Simulation summary

r²SCAN gives NbNiSi [Pnma] a heat of formation of -0.76 eV atom⁻¹.

r²SCAN predicts that Ge_Cd^× in tetragonal Ag2CdGeTe4 [I-4] (32 atoms per supercell) has an average outward relaxation of the first-neighbor shell around the defect of 0.009 Å and a maximum displacement of a host atom from its unrelaxed position of 0.360 Å.

LDA predicts that Zn_Al in cubic HfTiAl4 [F-43m] (on 1 of 32 sublattice sites) has an average DOS within approximately ±0.4 eV of the Fermi level of 0.431 states/eV per atom.

HISS+SOC gives the (010) surface of CdZn4S3Te2 [Imm2] (8.1 Å film) a calculated VBM–CBM gap of 2.16 eV.